the reaction cyclo[CH2CHCHCHCHCH]* → C6H6* + H* on Si-terminated TiSi(210) (axes b < c < a)
functional: r2SCAN+rVV10//rev-vdW-DF2
remark: the same calculation in rev-vdW-DF2 missed its lab check
transition-state energy relative to the adsorbed reactant: 0.50 eV

alpha-quartz SiO2, substitutional Al on the Si site, charge +1, spin 1, about C2 symmetry, nucleus: Si with 4 O at 1.60 to 1.61 Å, 3.73 Å from the atom with the most spin, mean of 2 alike
functional: hybrid DFT (HSE06)
remark: HSE06, which gave the structure, may spread the hole too far; the isotropic part lacks core polarization
smallest-magnitude principal value of the ²⁹Si hyperfine tensor: 1.41 MHz
²⁹Si hyperfine parameter A2 (principal values ordered by magnitude): 2.13 MHz
largest-magnitude principal value of the ²⁹Si hyperfine tensor: 2.29 MHz

carbon atom in an interstitial hole at the Σ5 (210)[001] symmetric tilt coincidence-site-lattice boundary in CsCl-structure NiAl, solute concentration at the boundary of 1 atom/0.73 nm²
functional: RPBE
remark: not checked against measurements
Rice-Wang change in work of separation per solute atom, solute at its most stable site on either fracture surface (negative if embrittling): -0.67 eV

bare Cu(111) surface, reaction BuSH → SBu* + H* (by S-H scission; BuSH = butanethiol), cell footprint 0.88 nm²
functional: r2SCAN+rVV10
Bader atomic charge of the S atom taking part in the reaction, at the transition state: -0.25 e
Bader atomic charge of the H atom taking part in the reaction, at the transition state: -0.04 e

interfacial Si in the Ru(0001)/bcc-Ta(110) coincidence-lattice supercell, 0.76 nm² of interface per solute atom, supercell with 6:5 surface cells, rotation angle 19.5°, in-plane strains in Ta of 0.2% and -1.8%
functional: DFT-PBEsol
remark: the same calculation in r2SCAN missed its lab check; an idealized interface, with no sites tried inside the Ta; the conductor would break within itself first
free-surface minus interface segregation energy per solute atom (Rice-Wang, negative = embrittling), with the solute on the Ru fracture surface: -0.72 eV

gas-phase dissociative electron attachment e⁻ + SiF(OMe)2 → Si(OMe)2 + F⁻
functional: B2GP-PLYP-D3(BJ)//ωB97X-D3(BJ)
remark: not checked against measurements
thermochemical threshold Eth(0 K): 1.18 eV

GaN, substitutional Ru on the Ga site, spin state with total moment 1 μB for defect charge +2 and 0 μB for defect charge +1
functional: HISS
remark: from an extrapolated curve; such barriers missed their lab check, and real ones can be far lower
hole capture barrier Eb (classical, CCD, initial charge state q = +1): 0.00 eV

uncovered Ru(0001) compared with a SiOCH surrogate, methylated amorphous SiO2 carrying 2.8 Si-bound CH3 and 1.4 OH per nm², initial uptake of bis(ethylcyclopentadienyl)ruthenium with no inhibitor, p_precursor = 10 Pa
functional: transition-state theory on rev-vdW-DF2//r2SCAN+rVV10 (no better than guessing on published processes)
remark: this method missed its lab check on sticking probabilities; first steps on ideal surfaces, not a film's selectivity; one patch of a glass that a learned potential made; the slab may have a lower form; this approach missed its lab check on selectivity; uptake on Ru(0001) may be too high; uptake on SiOCH may be too high
log10[uptake rate on Ru(0001) / uptake rate on SiOCH] at 250 °C: 17.8
log10[uptake rate on Ru(0001) / uptake rate on SiOCH] at 350 °C: 15.0